According to DFT-PBEsol, a 2D form of ordered WTe₁.₅S₀.₅ has an ionization potential (IP) of 4.83 eV.
According to revPBE, the B₃As₂Sb(100) surface (space group Imm2, orthorhombic) (slab thickness = 6.9 Å) has an ionization potential (IP) of 5.01 eV.
According to DFT-r2SCAN, a sheet of PbSb2Te4 (space group R-3m) (1 layer) has an ionization potential (IP) of 5.21 eV.
At the PW91 level, the cubic double perovskite NbYBa₂O₆(110) surface (slab thickness = 11.9 Å) shows an ionization potential (IP) of 4.94 eV.
At the HSE06@PBE level, a film with its surfaces parallel to the (010) planes of Al₂GaP₃ (around 12 Å thick, {110} surface in the parent cubic setting, substitutional N on the outermost P sites) shows an ionization potential (IP) of 5.22 eV.
At the LAK level, a sheet of Sn2GeSe6 (space group P-31m) (3 layers) shows an ionization potential (IP) of 6.15 eV.
At the DFT-PBE level, the (11-20) surface of SnSi3 (space group R3m) (8.1 Å film, hydrogen-capped) shows an ionization potential (IP) of 4.70 eV.
At the DFT-PBE level, the CaSO₄(110) surface (space group F-43m, cubic) (slab thickness = 6.0 Å) shows an ionization potential (IP) of 7.41 eV.
According to AM05, the ordered CdS₀.₇₅Se₀.₂₅(11-20) surface (space group P3m1, trigonal) (slab thickness = 10.6 Å) has an ionization potential (IP) of 5.92 eV.
At the DFT-r2SCAN level, the AlBi₂TiO₆(11-20) surface (space group R-3, rhombohedral) (slab thickness = 5.5 Å) shows an ionization potential (IP) of 3.62 eV.
At the HSE06@PBE level, the (001) surface of Na4OBr2 (space group I4/mmm) (14.5 Å film) shows an ionization potential (IP) of 5.43 eV.
At the AM05 level, the ordered Ge₀.₂₅Si₀.₇₅(11-20) surface (space group R3m, rhombohedral) (3.9 Å film with H-terminated surfaces) shows an ionization potential (IP) of 4.94 eV.